DFT results

r²SCAN run on RhAg2Au8 in C2/m, #12 finished: unscreened plasma energy of free electrons = 5.26 eV, least unscreened plasma energy over polarisations = 4.77 eV, plasmonic quality −ε1/ε2 at 633 nm = 0.99, sunlight absorbed by an opaque piece = 30 %, daylight through a 10 nm film = 32 %, width of hyperbolic range = 0.00 eV
r²SCAN run on Y2Ni2SiC in Immm finished: unscreened plasma energy of free electrons = 3.65 eV, least unscreened plasma energy over polarisations = 1.98 eV, lowest plasmon = 15.04 eV, sunlight absorbed by an opaque piece = 50 %, daylight through a 10 nm film = 31 %, width of hyperbolic range = 0.20 eV
r²SCAN run on Mg2PdAu in P4/mmm, #123 finished: unscreened plasma energy of free electrons = 7.71 eV, least unscreened plasma energy over polarisations = 7.60 eV, lowest plasmon = 13.92 eV, plasmonic quality −ε1/ε2 at 633 nm = 2.1, sunlight absorbed by an opaque piece = 19 %, daylight through a 10 nm film = 38 %
r²SCAN run on LiSn in P2/m finished: unscreened plasma energy of free electrons = 6.59 eV, least unscreened plasma energy over polarisations = 4.44 eV, lowest plasmon = 13.18 eV, plasmonic quality −ε1/ε2 at 633 nm = 0.69, sunlight absorbed by an opaque piece = 25 %, daylight through a 10 nm film = 21 %
r²SCAN run on Sr2Au6ZnSi in R-3m, #166 finished: unscreened plasma energy of free electrons = 4.85 eV, least unscreened plasma energy over polarisations = 3.88 eV, lowest plasmon = 9.71 eV, plasmonic quality −ε1/ε2 at 633 nm = 0.61, sunlight absorbed by an opaque piece = 36 %, daylight through a 10 nm film = 36 %
r²SCAN run on Pd4PtIn5 in P4/mmm, #123 finished: unscreened plasma energy of free electrons = 7.35 eV, least unscreened plasma energy over polarisations = 7.07 eV, lowest plasmon = 11.51 eV, plasmonic quality −ε1/ε2 at 633 nm = 0.38, sunlight absorbed by an opaque piece = 30 %, daylight through a 10 nm film = 43 %
r²SCAN run on ZrIr3B2 in P6/mmm, #191 finished: unscreened plasma energy of free electrons = 4.93 eV, least unscreened plasma energy over polarisations = 3.46 eV, lowest plasmon = 10.17 eV, sunlight absorbed by an opaque piece = 44 %, daylight through a 10 nm film = 21 %, width of hyperbolic range = 0.25 eV
r²SCAN run on Ti3PO2 in P-3m1, #164 finished: unscreened plasma energy of free electrons = 2.75 eV, lowest plasmon = 16.00 eV, plasmonic quality −ε1/ε2 at 633 nm = 0.77, sunlight absorbed by an opaque piece = 32 %, daylight through a 10 nm film = 32 %, mean interband ε2 from 800 to 2500 nm = 56
r²SCAN run on Fe2IrSi in F-43m, #216 finished: unscreened plasma energy of free electrons = 5.06 eV, lowest plasmon = 9.77 eV, sunlight absorbed by an opaque piece = 44 %, daylight through a 10 nm film = 18 %, mean interband ε2 from 800 to 2500 nm = 18
r²SCAN run on Th2Au in I4/mcm, #140 finished: unscreened plasma energy of free electrons = 3.93 eV, least unscreened plasma energy over polarisations = 3.67 eV, lowest plasmon = 13.02 eV, plasmonic quality −ε1/ε2 at 633 nm = 0.77, sunlight absorbed by an opaque piece = 25 %, daylight through a 10 nm film = 18 %
r²SCAN run on YGa3 in R-3m, #166 finished: unscreened plasma energy of free electrons = 3.79 eV, least unscreened plasma energy over polarisations = 3.42 eV, lowest plasmon = 14.18 eV, plasmonic quality −ε1/ε2 at 633 nm = 0.43, sunlight absorbed by an opaque piece = 31 %, daylight through a 10 nm film = 14 %
r²SCAN run on SrCa2Ag3 in P4/mmm finished: unscreened plasma energy of free electrons = 5.58 eV, least unscreened plasma energy over polarisations = 5.23 eV, lowest plasmon = 7.18 eV, plasmonic quality −ε1/ε2 at 633 nm = 0.34, sunlight absorbed by an opaque piece = 33 %, daylight through a 10 nm film = 42 %
r²SCAN run on Pd12AlSb3 in P4/mmm, #123 finished: unscreened plasma energy of free electrons = 3.21 eV, least unscreened plasma energy over polarisations = 2.60 eV, plasmonic quality −ε1/ε2 at 633 nm = 0.11, sunlight absorbed by an opaque piece = 38 %, daylight through a 10 nm film = 15 %, width of hyperbolic range = 0.00 eV
r²SCAN run on NdOsSi3 in I4mm, #107 finished: unscreened plasma energy of free electrons = 4.25 eV, least unscreened plasma energy over polarisations = 3.84 eV, lowest plasmon = 17.68 eV, sunlight absorbed by an opaque piece = 44 %, daylight through a 10 nm film = 18 %, width of hyperbolic range = 0.00 eV
r²SCAN run on La2Ni6ZnGe in C2/m finished: unscreened plasma energy of free electrons = 2.47 eV, least unscreened plasma energy over polarisations = 2.06 eV, lowest plasmon = 12.74 eV, plasmonic quality −ε1/ε2 at 633 nm = 0.41, sunlight absorbed by an opaque piece = 38 %, daylight through a 10 nm film = 25 %
r²SCAN run on Mg2Zn3Ga4 in Fmmm finished: unscreened plasma energy of free electrons = 7.88 eV, least unscreened plasma energy over polarisations = 6.86 eV, lowest plasmon = 13.15 eV, plasmonic quality −ε1/ε2 at 633 nm = 1.6, sunlight absorbed by an opaque piece = 14 %, daylight through a 10 nm film = 10 %